{"compound": "SiOCH model surface of methylated a-SiO2 (2.8 Si-CH3/nm², 1.4 OH/nm²)", "system": "N,N-dimethylaniline adsorbed, 1.45 nm² cell, gas at 10 Pa", "method": "transition-state theory on optB88-vdW//r²SCAN+rVV10", "remark": "not checked against measurements; one patch of a glass that a learned potential made; the slab may have a lower form", "log10 of the equilibrium fractional coverage by the intact molecule, ignoring reactions (250 °C)": -4.3}